When the (10-10) facet of francium tin arsenide FrSnAs (space group P63mc, No. 186) (3.7 Å thick) is calculated with HSE06 (remark: doubtful: it includes the strain energy of another functional's geometry), the surface energy γ is 0.31 J m⁻².

We ran r2SCAN+SOC on the (10-10) surface of Ta5Mo (space group P-3m1) (4.0 Å film) and found that its workfunction is 4.12 eV.

We ran r2SCAN+rVV10 on Co substituting for Si (next to 4 Si) in SiSn (space group I-4) (1 in 15) and found that its total spin magnetic moment of the cell is 1 μ_B and its maximum local spin moment is 0.958 μ_B.

We ran PBEsol on the (100) facet of vanadium rhodium arsenide VRhAs (space group Pnma, No. 62) (9.1 Å thick) and found that its surface energy γ is 1.85 J m⁻².